Computed values

monoclinic Al5InN5As in Cm by PBEsol -> average electron effective mass 0.22 mₑ
ZrSSe in P2/m, sheet, 1 layer by r2SCAN+D3(BJ) -> average electron effective mass 0.42 mₑ